Calculated properties

## monoclinic Co3Al2B2 in P2/m
DFT (r2SCAN) results
shear modulus: 117 GPa
Young's modulus: 295 GPa

## trigonal ordered CdTe0.8Se0.2 in P3m1
r²SCAN+rVV10 results
shear modulus: 13 GPa
Young's modulus: 36 GPa

## orthorhombic V2Si in Pnma
DFT (PBEsol) results
shear modulus: 112 GPa
Young's modulus: 284 GPa

## tetragonal Ca3BN3 in P4/mmm
DFT (r2SCAN) results
shear modulus: 31 GPa
Young's modulus: 82 GPa

## monoclinic GeTeS in P21/c
r²SCAN+rVV10 results
shear modulus: 11 GPa
Young's modulus: 28 GPa

## trigonal Ba3MgTaNbO9 in P3m1
DFT (r2SCAN) results
shear modulus: 89 GPa
Young's modulus: 221 GPa

## LaAgSe2 in P21/c
DFT (r2SCAN) results
shear modulus: 24 GPa
Young's modulus: 63 GPa

## tetragonal AgHg2AlTe4 in I-42m
r²SCAN+rVV10 results
shear modulus: 15 GPa
Young's modulus: 40 GPa